With DFT-r2SCAN, we obtain for BeMg3SeTeS2 (Cm) (+1.6% [010] uniaxial strain, lateral dimensions fixed) a lowest optical phonon at the zone centre (negative if imaginary) of 66.31 cm⁻¹, a mean electronic relative permittivity of 4.570 and a long-wavelength refractive index (mean over directions) of 2.138.
Calculations on rhombohedral LaAlO3 (R-3c) (+1.6% biaxial strain parallel to (10-10)) with DFT-r2SCAN (remark: without LO-TO splitting) yield a highest zone-center phonon of 745 cm⁻¹.